Calculated properties

We ran PBE+D3(BJ) on MoSTe (space group R3m, rhombohedral) and found that its mass per unit volume is 6.949 g/cm³, its ⟨dNN⟩ is 2.516 angstrom, its a is 3.326 angstrom, its lattice parameter c is 19.12 angstrom and its average Mo-site bond length (6 nearest neighbors) is 2.565 angstrom.

We ran r2SCAN on VO2 (space group I4/mmm, tetragonal) (+0.5% biaxial strain parallel to (100)) and found that its lattice parameter c is 5.822 angstrom, its mass per unit volume is 1.964 g/cm³, its ⟨dNN⟩ is 1.769 angstrom, its smallest first-neighbour distance of vanadium is 1.768 angstrom, its longest V–neighbour distance in the first coordination sphere is 1.772 angstrom and its out-of-plane strain normal to (100) is -1.179 %. In the lab, unstrained VO2 (monoclinic, P21/c) shows a density of 4.65 g/cm³ (X-ray density).

When InGaAl2As2Sb2 (space group Pm) is calculated with PBEsol (remark: doubtful: it includes the strain energy of another functional's geometry), the ΔE relative to the Fmm2 configuration is 4.937 meV atom⁻¹.

When CdZn3Te4 (space group Cm, monoclinic) is calculated with WC, the calculated electronic band gap is 1.01 eV.

We ran PBE on Mg2Zn2S3Se (space group P1, triclinic) (P1 site ordering, fraction of unlike pairs = 50%) (remark: doubtful: it relaxed to a cell whose proportions differ from the given one's by over 8%) and found that its relative energy taking the Cm atomic ordering with 58% unlike-species pairs as zero is 13.70 meV atom⁻¹.

When ZnSiSb2 (space group P3m1) (+3.6% uniaxial strain along [0001]) is calculated with LDA, the density of states N(E) averaged over approximately EF ± 0.2 eV is 0.292 states/eV per atom, the strain energy Es is 10.28 meV atom⁻¹ and the σ (uniaxial, tension positive) is 3.300 GPa.

We ran PBE on a sheet of NiCl2 and found that its electron affinity (EA) is 5.43 eV.

When GeCo (space group Pm-3m, cubic) (FM) is calculated with PBE (remark: doubtful), the density of states N(E) averaged over approximately EF ± 0.4 eV is 0.574 states/eV per atom and the spin polarization near the Fermi level is -25.29 %.

We ran PBE on HfNbAlC (space group P-3m1, trigonal) (P-3m1 site ordering, fraction of unlike pairs = 17%) and found that its volume per atom is 15.6 A^3/atom.

We ran MACE-MPA-0 (machine-learned potential) on W3MoSi8 (space group C2/m, monoclinic) (-1.5% biaxial strain parallel to (001)) and found that its strain energy Es is 11.66 meV atom⁻¹ and its avg. in-plane stress (+ = tension) is -9.404 GPa.

When AlGaN2 (space group R-3m, rhombohedral) is calculated with PBE, the mass per unit volume is 5.696 g/cm³, the ⟨dNN⟩ is 2.071 angstrom, the a is 2.951 angstrom, the lattice parameter c is 14.46 angstrom and the average Al-site bond length (6 nearest neighbors) is 2.055 angstrom.

We ran PBE on Ba2CuO2Te (space group P4/mmm, tetragonal) (+0.5% [001] uniaxial strain) and found that its volume per atom is 23.0 A^3/atom.